Simulation summary

Q: What does TM give for tetragonal WCs3O8 [I-42m] (remark: doubtful: it includes the strain energy of another functional's geometry)?
A: The ΔH_f is -1.2 eV/atom.